## F on O's site in a stack of amorphous HfO2 between Ti3AlC(001) electrodes, 1.8 Å from the outermost atomic plane of the electrode at interface 1, coordinated by 1 Al and 2 Hf, 7.2×10¹³ cm⁻²
DFT (PBEsol) results
remark: one site in one model
number of electrons the electrode gains from the defect, from Bader analysis: 0.27
Bader partial charge of F: -0.92 e

## a vacancy of S beside a vacancy of S in the same plane in free-standing monolayer SnS (puckered)
r2SCAN+rVV10 with spin–orbit coupling results
remark: the same atoms are lower as another defect; such values missed their lab check
(0/−) thermodynamic transition level above the valence band edge: 1.39 eV
(0/−) thermodynamic transition level below the conduction band edge: 0.40 eV
(0/-1) charge transition level relative to the vacuum level: -3.57 eV

## the aqueous half-reaction [CrF3(H2O)3] + e⁻ ⇌ [CrF3(H2O)]⁻ + 2 H2O
LC-ωPBE-D3(BJ)/SMD//B3LYP-D4 with no outer waters and a literature proton hydration energy results
remark: the same calculation in ωB97M-V/SMD missed its lab check; the method's mean absolute error on like measurements is 0.44 V; a structure keeps a stray imaginary mode
E° vs SHE: -0.62 V

## the gas-phase dissociative electron attachment e⁻ + HfMeCl2 → HfMeCl⁻ + Cl
PBE0-D3(BJ)//ωB97X-D3(BJ) results
remark: not checked against measurements
Eth (thermochemical, 0 K): 4.52 eV

## amorphous In-Ga mixed oxide with a molar In-to-Ga ratio of 1:1, O atom (bonded to 3 Ga; 2.88 Å from the defect) at interstitial H (charge -1; as H on metal; nearest metals In at 1.8 Å, Ga at 2.1 Å, In at 2.3 Å, Ga at 3.3 Å and In at 3.4 Å)
r2SCAN meta-GGA results
remark: such values missed their lab check; a learned potential made the glass; usually not the lowest form at this charge
C_Q(¹⁷O): 5.24 MHz
quadrupole asymmetry parameter η: 0.53

## interstitial hydrogen near the interface between amorphous HfO2 and the underlying amorphous Al2O3, host a-Al2O3, depth from interface 2: 1.4 Å, bonded neighbors: 1 O at q = +1, 2 Hf at q = -1
TASK results
remark: one site in one model; a metastable level in HSE06; the H stays a proton, with its electrons on the stack's own atoms; the same calculation in HSE06 missed its lab check
Fermi level above the amorphous HfO2 VBM at which charge states +1 and 0 have equal formation energy: 4.43 eV

## HF2⁻-induced rupture of the Si–Si bond in the model SiGe cluster SiH2(OH)-Si(GeH3)3 in water, 3 additional explicit water molecules, 1 M etchant, associative mechanism
r2SCAN-D4/SMD//B3LYP-D4 results
remark: this method missed its lab check; the change with temperature is unreliable
decadic logarithm of the Eyring–Polanyi rate per bond in s⁻¹ at 80 °C with etchant at 1 mol dm⁻³: 3.1

## zinc-blende silicon carbide, P_Si, q = +1, no scattering by free electrons or holes
PBEsol (partly with r2SCAN force constants) + T-matrix and Boltzmann transport results
remark: the same calculation in r2SCAN missed its lab check on dopants that give free carriers; the defect's scattering is probably a little low
critical defect concentration for a 10% drop in κL at 300 K: 2.2e+20 cm⁻³

## gaseous HOCO⁻, singlet, anion of: hydroxyformyl radical
ωB97X-D3(BJ) results
vibrational zero-point energy: 0.521 eV

## thermal ALD of Mo on Mo(110) from MoOCl3, then chd, doses: 10 Pa for 2 s then 100 Pa for 10 s, with 5 s purges, chd: 1,3-cyclohexadiene
a mean-field microkinetic model on rev-vdW-DF2 (worse than guessing on published processes) results
remark: this model missed its lab check; saturation is unsure, as dense layers rebuild the surface; by-products leave only because the model's crowding weakens their binding; unlimited, CVD-like growth from an endless supply of gas
net Mo growth per cycle at 400 °C: 0.18 atoms/nm²

## gas-phase dissociation As(NMe2) → As + NMe2
PBE0-D3(BJ)//ωB97X-D3(BJ) results
remark: not checked against measurements; a ground state's spin is unsure
BDE at 0 K: 2.20 eV

## titanium carbide (TiC) (Fm-3m), oxygen atoms randomly occupying carbon lattice sites, 12.0 defects per 100 lattice sites, i.e. 24% of the C sublattice
DFT (PBEsol) results
d_min(O–O): 2.86 Å
shortest O–C distance: 2.94 Å
shortest O–Ti distance: 2.06 Å
d_min(C–C): 2.98 Å
shortest C–Ti distance: 1.99 Å
d_min(Ti–Ti): 2.86 Å

## diamond cubic silicon, F_i–As_Si center, charge 0, atom: F with 1 Si at 1.78 Å, part of the defect
r2SCAN ΔSCF results
remark: such values missed their lab check, which had only other elements; one k-point can split like atoms by about 0.3 eV
F 1s core-level shift with respect to the fluorine interstitial in the +1 charge state: -3.65 eV
F 1s BE shift due to initial-state effects, relative to the F_i defect at q = +1: -3.11 eV
final-state contribution to the F 1s core-level shift relative to interstitial F in charge state +1: -0.54 eV

## gaseous NbI, name: niobium monoiodide
binary-encounter-Bethe (BEB) theory on Hartree-Fock orbitals with an ωB97M-V threshold results
remark: not checked against measurements; Hartree-Fock's electronic state may differ from DFT's
total electron ionization cross section at 8 eV: 0.171 Å²
total electron ionization cross section at 10 eV: 0.922 Å²
total electron ionization cross section at 12 eV: 2.64 Å²
total electron ionization cross section at 15 eV: 5.09 Å²
total electron ionization cross section at 20 eV: 7.87 Å²
total electron ionization cross section at 30 eV: 10.6 Å²

## boron arsenide (BAs) (F-43m), Se solute atom at an As lattice site, coherent TB on (111),, rotation twin, charge state +1, relative to the same bulk site on the lower-energy side of the polar boundary
PBEsol on rescaled r2SCAN geometries (VASP) results
remark: not checked against measurements; uncertain by about 0.005 eV from the potential step across the fault
segregation energy in a hexagonally stacked layer 1.1 Å from the fault centre towards the cation face: 0.021 eV
relative energy of the site in a cubic-stacked layer 1.7 Å from the fault centre towards the anion-terminated face: 0.001 eV
relative energy of the site in a cubic-stacked layer 4.5 Å from the fault centre towards the anion-terminated face: -0.004 eV

## reaction BC* → B* + C* on Si-terminated C54-TiSi2(111)
rev-vdW-DF2 results
remark: this method missed its lab check; the saddle has no imaginary mode on a rigid slab; the surface itself rearranges
energy barrier for the surface reaction from the adsorbed initial state: 1.68 eV